{"formula": "TiHCpCl2 adsorbed on Al-terminated γ-TiAl(110)", "xc": "rev-vdW-DF2", "remark": "this method missed its lab check", "E_form using solid Ti and CH4, HCl and H2 gases as references [eV]": 0.38}
{"formula": "CHCHO(ads) on Ru(0001)", "xc": "r2SCAN+rVV10//rev-vdW-DF2", "remark": "the same calculation in rev-vdW-DF2 missed its lab check", "formation energy relative to CH4(g), H2O(g) and H2(g) [eV]": 1.96}
{"formula": "atomic H on Cp-precovered Mo(110) (2.3 Cp/nm²)", "case": "supercell area of 1.75 nm²", "xc": "r2SCAN+rVV10//rev-vdW-DF2", "remark": "the same calculation in rev-vdW-DF2 missed its lab check on clean surfaces", "E_form (ref. H2(g)) [eV]": -0.84}
{"formula": "CH2CHCHC(ads) on Rh(211)", "xc": "rev-vdW-DF2", "remark": "this method missed its lab check", "E_f (vs. CH4(g), H2(g)) [eV]": 2.71}
{"formula": "IrF adsorbed on Ir(211) precovered with 5.5 F per nm²", "case": "1.09 nm² cell", "xc": "rev-vdW-DF2", "remark": "this method missed its lab check on clean surfaces", "ΔEf (vs. Ir(s), HF(g), H2(g)) [eV]": 0.55, "change in E_ads with respect to the pristine surface (positive = less strongly bound) [eV]": 0.79}
{"formula": "Ir(CH3C(O)CHC(CH2)O)(acac)2 adsorbed on Si-terminated IrSi(011) (axes b < a < c)", "case": "acac: acetylacetonate", "xc": "RPBE//rev-vdW-DF2", "remark": "the same calculation in rev-vdW-DF2 missed its lab check", "E_form using solid Ir and CH4, H2O and H2 gases as references [eV]": 21.08}
{"formula": "N dopant at the O site of amorphous In-Ga-O with cation ratio In:Ga = 1:5", "case": "site: O, original coordination: 3 Ga (1.84, 1.90, 1.98 Å), Fermi level: CBM, reference states: ½N2 and ½O2", "xc": "HISS", "remark": "a learned potential made the glass; not checked against measurements, and a related check on crystals missed; a single hole may be bound too weakly; one site in one model", "formation energy at charge 0 [eV]": 4.65}
{"formula": "vacant O site near the boundary between non-crystalline HfO2 and non-crystalline In3GaZn2O8", "case": "4.4 Å deep in a-HfO2 from interface 1, bonded to 3 Hf, for EF at the valence band edge of a-In3GaZn2O8 and O2 molecules as the reservoir", "xc": "HISS", "remark": "one site in one model; not checked against measurements", "formation energy of the defect with charge q = +1 [eV]": 3.21, "formation energy of the defect with charge q = 0 [eV]": 6.85}
{"formula": "interstitial Cl in a-InGaZnO4 cooled at a rate of 270 K ps⁻¹", "case": "at a site where it rests at charge -1 as a chloride ion, with Cl bonded to Zn at 2.47 Å, Zn at 2.52 Å, Ga at 2.53 Å, Fermi level at the conduction band minimum, against ½Cl2", "xc": "HSE06", "remark": "a learned potential made the glass; not checked against measurements; one site in one model", "formation energy at charge -1 [eV]": -0.47}
{"formula": "surface-bound AlI4 on aluminum-terminated θ-CuAl2(001)", "xc": "optB88-vdW//rev-vdW-DF2", "remark": "the same calculation in rev-vdW-DF2 missed its lab check; an adsorbate has partly split; some starts fell apart, so it may be short-lived", "ΔEf (vs. Al(s), HI(g), H2(g)) [eV]": -6.97}
{"formula": "oxygen vacancy near the a-Al2O3/β-Ga2O3(-201) interface", "case": "4.4 Å into the amorphous Al2O3 from interface 2, at a site bonded to 3 Al, Fermi level at the VBM of β-Ga2O3, against O2 molecules", "xc": "r²SCAN", "remark": "one site in one model; not checked against measurements", "formation energy of the defect with charge q = +1 [eV]": 3.06, "formation energy of the defect with charge q = 0 [eV]": 6.82}
{"formula": "Mo(CH3NCH2) on Si-terminated hexagonal MoSi2(10-11)", "xc": "r2SCAN+rVV10//rev-vdW-DF2", "remark": "the same calculation in rev-vdW-DF2 missed its lab check", "E_form using solid Mo and CH4, NH3 and H2 gases as references [eV]": 2.07}